DFT results

With r2SCAN, we obtain for Zn2Ru5Se10S2 (Pca21) a shear modulus of 81 GPa and a Young's modulus of 201 GPa.
Calculations on Bi₂NiCoO₆ (No. 107) with r²SCAN+U yield a largest atomic moment of 2.72 μB, a magnetisation of 0.00 T, a size of the spin polarisation at Fermi level of 0.0 % and a lead of parallel spins over the best other order of -36 meV per magnetic atom.